DFT results

formula	case	method	remark	IAO atomic charge of silicon in the electronic ground state [e]
SiO2 on (1-100)-oriented SiC (4H polytype)	Si atom (bonded to 4 O at 1.58 to 1.80 Å; 2.6 Å from the defect's centre; 3.8 Å into the amorphous SiO2 from the interface) at an O vacancy (charge +2; 5.4 Å into the amorphous SiO2 from the interface) in a stack	HSE06 hybrid DFT	one small model of the interface	1.84
Si(001) with an overlayer of HfSiO4	Si atom (bonded to 1 O at 1.61 Å and 2 Si at 2.27 to 2.29 Å; 0.0 Å from the defect's centre; 1.0 Å into the Si from the interface) at a Si dangling bond (backed by two Si and one O) (charge +1; 1.0 Å into the Si from the interface) in a stack	HSE06 hybrid DFT	one small model of the interface	0.82
SiO2/Si3N4 interface	Si atom (bonded to 1 O at 1.65 Å, 2 N at 1.72 to 1.73 Å and 1 Si at 2.30 Å; 1.4 Å from the defect's centre; 1.2 Å into the amorphous Si3N4 from the interface) at an O vacancy (charge 0; 0.2 Å into the amorphous SiO2 from the interface) in a stack	HSE06 hybrid DFT	one small model of the interface	1.17
Si0.75Ge0.25(001)/SiO2 heterostructure with the Si0.75Ge0.25 epitaxially strained to Si	Si atom (bonded to 1 O at 1.64 Å, 2 Si at 2.33 to 2.35 Å and 1 Ge at 2.39 Å; bonded to the added O; 1.0 Å into the Si0.75Ge0.25 from the interface) at a Si dangling bond (backed by two Si and one Ge, a model of the Pb1 centre) with added OH (charge 0; 0.2 Å into the amorphous SiO2 from the interface) in a stack	HSE06 hybrid DFT	one small model of the interface; the alloy is an ordered stand-in	0.50
nitrided SiO2 on Si(001)	Si atom (bonded to 1 F at 1.61 Å and 3 Si at 2.33 to 2.37 Å; bonded to the added F; 0.6 Å into the Si from the interface) at a Si dangling bond (backed by three Si, a model of the Pb1 centre) with added F (charge 0; at the interface) in a stack	HSE06 hybrid DFT	one small model of the interface	0.55